According to r2SCAN, In-Lu co-doped wurtzite AlN with 8.33% In and 8.33% Lu on the cation sites (stress-free, one quasi-random Al40In4Lu4N48 cell, single domain) (remark: not checked against measurements) has an elastic constant C11 of 348 GPa, an elastic constant C12 of 136 GPa, an elastic constant C13 of 111 GPa, an elastic constant C33 of 328 GPa and an elastic constant C44 of 103 GPa.
According to r2SCAN+rVV10, tetrakis(dimethylamido)hafnium adsorbed on a full inhibitor layer of acetylacetone (enol) (bound by Hacac + OH* → C5H7O2* + H2O; 3.1 per nm²), less one molecule per cell, on amorphous Ta2O5 with 4.7 OH/nm² (1.27 nm² cell) (remark: not checked against measurements; one patch of a glass that a learned potential made; the slab has a lower form) has an energy change on adsorption of the intact molecule (negative if bound) of -0.81 eV.
At the r2SCAN on r2SCAN+rVV10 geometries level, reacted O2 (split into 2 × O (on Si)) on bare CoSi2(111), ending in a Si-Co-Si trilayer (coverage 0.91 per nm²) (remark: other products may be lower) shows a work function of the adsorbate-covered surface of 4.94 eV.
At the r2SCAN ΔSCF on r2SCAN+rVV10 geometries level, a C atom (bonded to 3 H and N; one of 4 alike) of intact adsorbed SiH2(NMe2)2 on clean NiAl(110) surface (coverage 1.08 per nm²) (remark: not checked against measurements; the hole is probably overscreened in this small cell) shows a core-level C 1s binding-energy shift (relative to C bonded to 3 H and N in gaseous SiH2(NMe2)2, after adding the adsorbate-free surface's work function) of -0.27 eV and a final-state (screening) part of the C 1s shift (relative to C bonded to 3 H and N in gaseous SiH2(NMe2)2, after adding the adsorbate-free surface's work function) of -1.75 eV.
At the ωB97M-V/SMD//B3LYP-D4 with 12 explicit outer waters and a learned potential's vibrations level, the aqueous conversion of [Ge(C3H2O4)(OH)3(H2O)]⁻ (octahedral, singlet, ligand bound by 2 carboxyl O) to [Ge(C3H2O4)(OH)3]⁻ (trigonal bipyramidal, singlet, ligand bound by 2 carboxyl O) (balanced by liquid water; ligand, in any protonation state: malonate) (remark: not checked against measurements; unsure by about 10 kJ/mol) shows a standard Gibbs energy change at 25 °C of 4.0 kJ mol⁻¹.
According to ωB97M-V/SMD//B3LYP-D4, the Ge(GeH3)2(OH)-H + CH3CO3H reaction (Ge–H oxidation in water, Ge cluster model) (3 further explicit waters, etchant at 1 mol/L, one-step oxidation) (remark: this method missed its lab check; the change with temperature is unreliable; B3LYP-D4 and ωB97M-V disagree, so the saddle may be misplaced; probably too high, as this functional overestimates saddles with a long O-O bond; ωB97M-V's barriers for Ge and SiGe are far above those from measured etch rates) has a ΔG‡ at 80 °C (maximum rise in G from the reactants or any prior minimum) of 124.2 kJ mol⁻¹ and a log10 of the reaction rate per bond in 1/s from the Eyring equation at 80 °C with 1 M etchant of -5.5.
According to rev-vdW-DF2//r2SCAN+rVV10, ethanethiol adsorbed on methylated amorphous SiO2 (a model of SiOCH), with 2.8 Si-CH3 and 1.4 OH per nm² (1.45 nm² cell) (remark: not checked against measurements; one patch of a glass that a learned potential made; the slab may have a lower form) has an energy change on adsorption of the intact molecule (negative if bound) of -0.61 eV.
According to r2SCAN+rVV10//rev-vdW-DF2, CCHCHCCC adsorbed on Ru(10-11) (remark: the same calculation in rev-vdW-DF2 missed its lab check) has an E_f (vs. CH4(g), H2(g)) of 5.91 eV.
According to r2SCAN on HSE06 geometries, N on the O site next to N on the O site in monoclinic Ga2O3 (charge -1, spin 1/2, on the O site with 3 Ga at a mean 1.87 Å and the O site with 3 Ga at a mean 1.87 Å, about C2h symmetry, nucleus: O with 3 Ga at 1.86 to 1.94 Å, 3.07 Å from the atom with the most spin, mean of 4 alike) (remark: this charge is never the stable one; in a test radical the isotropic part was over 25% off the all-electron value) has an isotropic hyperfine parameter a for ¹⁷O of -1.78 MHz and an axial component of the ¹⁷O hyperfine tensor, (A∥ − A_iso)/2 of -1.22 MHz.
According to r2SCAN+rVV10, a free-standing (011) film of 16 cation layers cut from polar orthorhombic (Pca21) HfO2 (polar axis c, bare, faces named by its polarization as cut) (remark: not checked against measurements; the film left that phase as it relaxed, and what it became depends on the search; the phase may yet survive in DFT; a lower form may have been missed) has a mean cation–anion bond length in cation layer 7 (numbered from the positively polarized face) of 2.114 Å, a mean cation–anion bond length in cation layer 8 (numbered from the positively polarized face) of 2.115 Å, a mean cation–anion bond length in cation layer 9 (numbered from the positively polarized face) of 2.115 Å, a mean cation–anion bond length in cation layer 10 (numbered from the positively polarized face) of 2.114 Å, a mean cation–anion bond length in cation layer 11 (numbered from the positively polarized face) of 2.116 Å and a mean cation–anion bond length in cation layer 12 (numbered from the positively polarized face) of 2.113 Å.
According to r2SCAN, boron-doped AlN, hexagonal BN-like polymorph with planarity enforced, 4.17% cation-site doping (clamped to the wurtzite phase's (0001) plane at +3% biaxial strain, one quasi-random Al46B2N48 cell) (remark: not checked against measurements) has a total energy difference with respect to the wurtzite-phase film of 239.6 meV per formula unit.
According to PBEsol (partly with r2SCAN force constants) + T-matrix and Boltzmann transport, Si on the As site in cubic BAs (space group F-43m) (charge -1, no free-carrier scattering) (remark: the same calculation in r2SCAN missed its lab check on dopants that give free carriers) has a threshold defect concentration (10% decrease in lattice thermal conductivity κ_lat, 300 K) of 1.2e+18 per cm³ and a threshold defect concentration (50% decrease in lattice thermal conductivity κ_lat, 300 K) of 1.4e+19 per cm³.